DFT results

Cu6SnMoS8 (F-43m) (+1.8% shear strain between [110] and [001]) was studied in DFT (r2SCAN), where its harmonic mean of the directional hole effective masses equals 0.523 mₑ, its E(ε) − E(0) equals 0.670 meV per atom and its stress in shear equals 0.595 GPa.

Ru6Zn5P (ruthenium zinc phosphide) (Immm) was studied in hybrid DFT (HSE06), where its electronic DOS in a window of about ±0.4 eV centered on the Fermi energy equals 0.744 states/eV per atom.

the Co-Fe-Sn compound Co2Fe3Sn3 (Pmmm) was studied in mBEEF, where its electronic DOS in a window of about ±0.2 eV centered on the Fermi energy equals 0.586 states/eV per atom, its spin polarisation of the electronic states near the Fermi level equals -36.48 % and its maximum atom-resolved spin moment equals 2.921 Bohr magnetons.

ordered W0.25Mo0.75S0.5Se1.5 (P3m1) was studied in hybrid DFT (HSE06) (remark: doubtful: it includes the strain energy of another functional's geometry), where its enthalpy of formation equals -0.8 eV atom⁻¹.

AuSbSe (C2/m) (at 4 GPa) was studied in BEEF-vdW, where its electronic DOS in a window of about ±0.2 eV centered on the Fermi energy equals 0.269 states/eV per atom.

Within DFT (r2SCAN), CuCr2SnO6 (R3) is found to have a mean atomic volume of 10 Å³/atom.

Within hybrid DFT (HSE06), Al3GaBP5 (Cm) (uniaxial strain ∥ [001]: -2%) is found to have a mean atomic volume of 18 Å³/atom.

LaFe2Si (lanthanum iron silicide) (P63/mmc) was studied in WC, where its magnetic moment per atom equals 0.7 μB/atom.

Within mBEEF, B2 rhodium aluminide (Pm-3m) is found to have an electronic DOS in a window of about ±0.2 eV centered on the Fermi energy of 0.245 states/eV per atom and a Fermi-surface average of vF of 5.876 10⁵ m/s.

carbon disulfide (CS2) (Cmce) (+3% equibiaxial strain in (010)) was studied in DSH, where its theoretical VBM–CBM gap equals 6.1 eV.

Within DFT (r2SCAN), the Ta-Nb compound Ta5Nb4 (I4/mmm) is found to have a mean atomic volume of 18 Å³/atom.

the Nb-Rh-Cu-Al compound Nb2RhCu3Al2 (P3m1) (cell parameters taken from Hf2RhCu3Al2) was studied in DFT (PBEsol), where its theoretical VBM–CBM gap equals 0.0 eV.

Co3Si (cobalt silicide) (Cmcm) was studied in WC (remark: doubtful: it includes the strain energy of another functional's geometry), where its enthalpy of formation equals -0.4 eV atom⁻¹.

Within r2SCAN+D3(BJ), Sr2Se3 (strontium selenide) (P-1) is found to have a theoretical Eg (direct) of 1.358 eV.

Sc2NiAlO6 (scandium nickel aluminum oxide) (R3) was studied in DFT (r2SCAN), where its density equals 4.495 g/cm³, its mean nearest-neighbour distance equals 1.940 angstrom, its a-axis lattice constant equals 5.109 angstrom, its c-axis lattice parameter equals 13.31 angstrom and its mean bond length between the Ni site and its 6 nearest neighbours equals 1.978 angstrom.

TiNi4Zn2Ge (Immm) was studied in TM, where its electronic DOS in a window of about ±0.4 eV centered on the Fermi energy equals 0.540 states/eV per atom.